gaseous AsMe⁻, doublet, anion of: methylarsenic / ωB97X-D3(BJ) / charge on the As atom from Hirshfeld population analysis (HPA): -0.72 e / total Hirshfeld charge of the methyl group: -0.28 e / spin population (Hirshfeld) of the arsenic atom: 0.92 / CH3 spin population (Hirshfeld): 0.08
an N vacancy near the interface of Si3N4 on the polar faces of GaN, 1.2 Å into the amorphous Si3N4 from interface 1, the Ga face, (0001), of GaN against Si3N4, total charge +2, reaction: H in the N vacancy → the vacancy + H on a nearby anion / r²SCAN + harmonic transition-state theory (remark: one path at one site in one model; a higher saddle may be missing; more than one step, with one saddle converged; the products have a lower arrangement; only H's modes are counted, with one too many at the saddle; no tunnelling; not checked against measurements) / hydrogen/deuterium rate ratio of the back reaction at 125 °C: 1.2 / hydrogen/deuterium rate ratio of the back reaction at 400 °C: 1.1
amorphous Al$_2$O$_3$ with a surface F density of 7.2 nm⁻², reaction F* + HfCl4 → Cl* + HfFCl3, 1.11 nm² slab cell, gas phase at 10 Pa / transition-state theory on HSE06-D3(BJ)//r²SCAN+rVV10 (remark: not checked against measurements; one patch of a glass that a learned potential made; other bonds change too; the slab has a lower form; with estimated vibrations) / Arrhenius activation energy for desorption of the gaseous product at 250 °C: 1.52 eV / log10 k$_{des}$ (k$_{des}$ in s⁻¹) for the gaseous product at 250 °C: 3.7
Si(001)-(2×1) with SB steps having rebonded edges and H passivation away from the reaction site, reaction Ge2H6(g) → GeH3* + GeH3* (dissociative adsorption) at two neighbouring rebonded atoms at a step's foot (bare Ge and bare Ge), surface supercell of 4.73 nm² / transition-state theory on r²SCAN+rVV10 (remark: this method missed its lab check on barriers) / log10 r (r in s⁻¹ per free site), from the gas phase at 1 Torr and 400 °C: 1.1 / log10 r (r in s⁻¹ per free site), from the gas phase at 1 Torr and 600 °C: 1.2 / log10 r (r in s⁻¹ per free site), from the gas phase at 1 Torr and 800 °C: 1.4 / log10 r (r in s⁻¹ per free site), from the gas phase at 1 Torr and 1000 °C: 1.5 / lg(k/s⁻¹), adsorbed state → TS, at 400 °C: 8.4 / lg(k/s⁻¹), adsorbed state → TS, at 600 °C: 9.3
HfZrO4 in Pc, Ti on Hf's site, polar orthorhombic phase, Hf and Zr in alternate (001) planes, charge +2, spin 1, about C1 symmetry, nucleus: O with 1 Ti at 2.08 Å, 1 Hf at 2.14 Å, 1 O at 2.24 Å and 1 Zr at 2.34 Å, 2.59 Å from the atom with the most spin / PBEsol on HSE06 geometries (remark: a lower, rearranged state exists) / ¹⁷O A$_{iso}$: -21.7 MHz / ¹⁷O axial hyperfine parameter b with A∥ = a + 2b: -31.3 MHz / ¹⁷O quadrupole coupling constant: -5.15 MHz / integrated spin magnetization in the atom's Voronoi volume: 0.488 electrons
gas-phase reaction Si(OH)(OtBu)3 + H2O → Si(OH)2(OtBu)2 + tBuOH / PBE0-D3(BJ) / absolute value of the TS imaginary frequency: 567 cm^-1 / breaking O-H bond length in the transition state: 1.345 angstrom / breaking Si-O bond length in the transition state: 1.819 angstrom / forming O-H bond length in the transition state: 1.085 angstrom / forming Si-O bond length in the transition state: 1.939 angstrom
Al(C$_2$H$_5$)$_2$Cl adsorbed on RhAl(110) exposing both Al and Rh atoms / RPBE//rev-vdW-DF2 (remark: the same calculation in rev-vdW-DF2 missed its lab check) / adsorption energy ΔE$_{ads}$ (exothermic negative): -0.45 eV / formation energy relative to Al(s), CH$_4$(g), HCl(g) and H$_2$(g): 1.69 eV
gas-phase dissociative ionization e⁻ + SnCl3(OPh) → SnCl3 + OPh⁺ + 2 e⁻ / ωB97M-V//ωB97X-D3(BJ) (remark: not checked against measurements) / thermochemical threshold at 0 K: 10.88 eV